DFT results

With ωB97M-V/C-PCM//B3LYP-D4, we obtain for the aqueous cleavage of the Ge-H bond of GeH2(SiH3)-H (a cluster model of SiGe) by F⁻ with NH4⁺ (3 further explicit waters, etchant at 1 mol/L, its parts already together, direct path with no adduct) (remark: this method missed its lab check; ωB97M-V's barriers for Ge and SiGe are far above those from measured etch rates) a Gibbs energy barrier at 25 °C (largest rise from the reactants or any minimum reached first) of 147.5 kJ/mol and a log10 of the Eyring rate per bond in s⁻¹ (25 °C, 1 mol/L of preassociated etchant) of -13.0. With r2SCAN meta-GGA, we obtain for an O atom (bonded to 2 In, 1 Ga and 1 Zn; 2.66 Å from the defect) at an O vacancy with one H 3.4 Å away (charge -1; as H on metal; the missing O was bonded to 1 In, 1 Ga and 2 Zn; the metals nearest to the vacant site are In at 1.4 Å, In at 2.1 Å, In at 2.1 Å, Zn at 3.0 Å and Ga at 3.4 Å) in amorphous indium gallium zinc oxide with an atomic ratio of In:Ga:Zn = 4:2:3 (remark: not checked against measurements; a learned potential made the glass; metals trap two of the electrons, and in HSE06 such forms are almost never as stable as charge +1; without the cell's charged background, about 0.2 eV higher per unit of positive charge; with the core hole its sign may differ) an initial-state O 1s binding-energy shift (relative to its element's mean in the defect-free film) of 0.68 eV and an initial-state O 1s binding-energy shift (relative to the same atom without the defect) of -0.26 eV. With r2SCAN meta-GGA, we obtain for Br at a vacancy trap site in Pd [#225] (remark: not checked against measurements; run without spin, though r2SCAN would give the crystal moments; the small cell strains the interstitial, raising its energy) a log10 of the vacancies per host atom needed to trap half of the Br (100 °C) of -55.4, a log10 of the vacancies per host atom needed to trap half of the Br (400 °C) of -31.5 and a log10 of the vacancies per host atom needed to trap half of the Br (800 °C) of -20.5. With r²SCAN+rVV10, we obtain for the etch step (*C)3CH + O(g) → (*C)3C• + OH(g) (O• taking H) on hydrogen-terminated diamond(111), one H atom per top C (surface unit cell of 0.88 nm²) (remark: other bonds change too) a zero-point correction to the reaction energy (from the separated reactants to the separated products) of -0.11 eV. Calculations on a Zn atom (bonded to 4 O; 3.78 Å from the defect) at an O vacancy holding one H (charge -1; as H on metal; the missing O was bonded to 2 In, 1 Ga and 1 Zn; nearest metals In at 2.0 Å, In at 2.2 Å, Zn at 2.5 Å, Ga at 3.0 Å and Zn at 3.1 Å) in amorphous In-Ga-Zn oxide (In:Ga:Zn = 2:1:3) with r2SCAN meta-GGA (remark: not checked against measurements; a learned potential made the glass; metals trap two of the electrons, and in HSE06 such forms are almost never as stable as charge +1; without the cell's charged background, about 0.2 eV higher per unit of positive charge; with the core hole its sign may differ) yield an initial-state Zn 1s binding-energy shift (relative to its element's mean in the defect-free film) of -0.65 eV and an initial-state Zn 1s binding-energy shift (relative to the same atom without the defect) of -0.34 eV. With DFT (PBEsol), we obtain for tetragonal (P42/nmc) Hf0.5Zr0.5O2 with uncompensated vacancies on 1.56% of the O sites (clamped to the polar phase's (001) plane at 0% biaxial strain, in its own lowest orientation, one quasi-random Hf16Zr16O63 cell) (remark: the same calculation in r2SCAN+rVV10 missed its lab check) an energy relative to the polar Pca21 film of 55.0 meV per formula unit. Calculations on a Si dangling bond (backed by two N and one O) with added S near the interface of SiO2 on Si3N4 (z = 0.7 Å into amorphous Si3N4, with z = 0 at interface 2) with HSE06 hybrid DFT (remark: one site in one model; a lower structure may be missing; this method missed its lab check) yield a transition level above valence band of amorphous Si3N4 (0/-1) of 1.81 eV. With DD-PBE0 on HSE06 geometries, we obtain for a rhenium-on-silicon substitution in quartz (O2Si) [#154] (charge 0, spin 1/2, about C2 symmetry, nucleus: O with 1 Si at 1.62 Å and 1 Re at 1.89 Å, 1.89 Å from the atom with the most spin, mean of 2 alike) an isotropic ¹⁷O hyperfine coupling a of -2.57 MHz, an axial ¹⁷O hyperfine coupling b (A∥ = a + 2b) of -11.3 MHz, a quadrupole coupling eQVzz/h of ¹⁷O of -4.78 MHz and a net spin on the atom (in its Voronoi cell) of 0.061 electrons. Calculations on solid Al(hmds)2(C7H13N)H (C7H13N has SMILES C1CN2CCC1CC2) (molecular crystal, sp. gr. P-1, Z(primitive) = 2, assumed isotypic with the Ga analogue) with r²SCAN+rVV10//rev-vdW-DF2 (remark: the same calculation in rev-vdW-DF2 missed its lab check on differences between like compounds) yield a static sublimation energy (no vibrations) of 146.7 kJ/mol and a sublimation enthalpy at 298 K of 144.2 kJ/mol. With r2SCAN meta-GGA, we obtain for an O atom (bonded to 2 In and 1 Zn; to 2 In and 2 Zn without the defect; 1.91 Å from the defect) at an O vacancy (charge +2; the missing O was bonded to 2 In and 1 Ga; nearest metals Ga at 2.3 Å, In at 2.5 Å, In at 2.6 Å, Zn at 2.9 Å and In at 3.1 Å) in amorphous indium gallium zinc oxide with an atomic ratio of In:Ga:Zn = 3:2:1 (remark: such values missed their lab check; a learned potential made the glass; the sign means little, as η is near 1) a quadrupole coupling C_Q of ¹⁷O of -4.96 MHz and a field-gradient asymmetry η of 0.98. With optB88-vdW on rev-vdW-DF2 geometries, we obtain for an ordered monolayer of the thiol C11H24OS (R-SH → RS* + ½ H2, R = 11-hydroxyundecyl) on bare Ta(110) (4.35 molecules per nm², 1 per cell) (remark: not checked against measurements) a reaction energy per molecule (from the uncoated surface and the gas, negative if favourable) of -3.94 eV. Calculations on an O atom (bonded to 1 In and 3 Zn; 3.17 Å from the defect) at an O vacancy (charge 0; the missing O was bonded to 1 In and 2 Zn; nearest metals Zn at 1.7 Å, Zn at 1.8 Å, In at 1.8 Å, In at 3.2 Å and Ga at 3.5 Å) in amorphous indium gallium zinc oxide with an atomic ratio of In:Ga:Zn = 3:1:2 with r2SCAN meta-GGA (remark: such values missed their lab check; a learned potential made the glass) yield a quadrupole coupling C_Q of ¹⁷O of 3.06 MHz and a field-gradient asymmetry η of 0.64.